Computed values

Task: estimate the DFT-PBEsol result for KH in #225.
Answer: Poisson's ratio (Hill) 0.199, polycrystalline longitudinal elastic wave velocity v_l 4.432 km s⁻¹, shear sound speed (polycrystalline) 2.716 km s⁻¹ and Θ_D (elastic) 318.5 K

Q: What does DFT-PBE give for K2TaSbO6 in #225?
A: The Poisson's ratio (Hill) is 0.205, the polycrystalline longitudinal elastic wave velocity v_l is 7.128 km s⁻¹, the shear sound speed (polycrystalline) is 4.344 km s⁻¹ and the Θ_D (elastic) is 605.1 K.